Calculated properties

According to DFT-r2SCAN, an Al-for-Ge substitution in FeCu₂GeSe₄ (Fmm2) (1 of 4 replaced) has a substitution energy of -1.5 eV.

According to DFT-HSE06, a Cd-for-In substitution (site 2 of 4) in AlIn₄AsSb₄ (P1) (1 of 12 replaced) (remark: doubtful) has a substitution energy of 0.8 eV.